adsorbed Sn6 cluster on the basal plane of monolayer 1T-SnS$_2$, lowest heaped or upright form | r²SCAN+rVV10 | minimum Sn-Sn interatomic distance in the cluster 2.97 angstrom | nearest-neighbour distance to surface S 2.60 angstrom | sum of the Bader charges of the cluster atoms 1.49 e | total Hirshfeld spin moment of the cluster 0.0 μ_B | cluster–support adhesion energy, E$_{adh}$ (gas-phase cluster fixed in the adsorbed geometry as reference, positive for binding) 2.72 eV
Sn_3 cluster on the clean W-terminated WC(0001) surface, lowest heaped or upright form | r²SCAN+rVV10 | minimum Sn-Sn interatomic distance in the cluster 2.78 angstrom | nearest-neighbour distance to surface W 2.64 angstrom | sum of the Bader charges of the cluster atoms -0.20 e | total Hirshfeld spin moment of the cluster 0.0 μ_B | cluster–support adhesion energy, E$_{adh}$ (gas-phase cluster fixed in the adsorbed geometry as reference, positive for binding) 5.95 eV